We ran r2SCAN+rVV10 with HSE06 band edges + a hydrogenic model with r2SCAN's band mass on an Agᵢ center in zinc-blende GaSb (F4̄3m) (remark: an unsure finite-size correction; a lower state may be missing; spin-orbit coupling matters here, and is left out; less sure for a partly filled d or f shell) and found that its charge-state transition level (+1/0) referenced to the VBM is 0.88 eV and its donor ionization energy (+1/0) is 0.00 eV.